Simulation summary

## monoclinic Al3LaO6 (001) surface [#15], 10.9 Å thick
HSE results
calculated band gap: 5.10 eV

## La4Pt3Ni [Pmm2]
HSE results
density of states within about 0.4 eV of the Fermi level: 0.637 states/eV per atom